DFT results

Task: estimate the r²SCAN result for Ta₃C (Pmmn, No. 59).
Answer: principal component of the electric field gradient at the carbon site 1.64 ×10²¹ V/m² and η of the EFG at C 0.58

Task: estimate the r²SCAN result for Fe₂MnAl (Immm, No. 71).
Answer: principal component of the electric field gradient at the aluminum site 0.77 ×10²¹ V/m², η of the EFG at Al 0.03, magnitude of C_Q(Al) 2.73 MHz and highest nuclear quadrupole resonance frequency of aluminum 0.818 MHz